| crystal | method | result | experimental value |
|---|---|---|---|
| P-31c Ti3O(10-11) on Pm-3m RuAl(110) | r2SCAN+rVV10 | ideal work of separation (W_sep) 4.35 J/m^2; d_min (film–substrate) 2.13 Å; Φ(film) − Φ(substrate) -1.33 eV | - |
| MgTe0.375Se0.625/AlSb on a (110) InAs substrate | HSE06 + SOC | valence-band edge of the first layer above that of the second layer -1.694 eV; calculated energy gap of the first layer 2.862 eV; calculated energy gap of the second layer 1.362 eV | - |
| Rh(001) on a brookite-structured TiO2(110) substrate | r2SCAN+rVV10 with HSE06 band edges | electron Schottky barrier 0.53 eV | Rh on TiO2 (rutile): Schottky barrier for electrons 0 eV (n-type, in hydrogen atmosphere) |
| Cu(001) on a brookite-structured TiO2(110) substrate | r2SCAN+rVV10 with HSE06 band edges | electron Schottky barrier 0.38 eV | - |